{"formula": "Ge-doped zinc-blende AlN (6.25% of cation sites) with 2.08% compensating cation vacancies", "case": "cell and ions relaxed to zero stress, single Al44Ge3N48 SQS cell", "xc": "r2SCAN+rVV10", "remark": "not checked against measurements", "total energy relative to the wurtzite structure [meV per formula unit]": 48.9}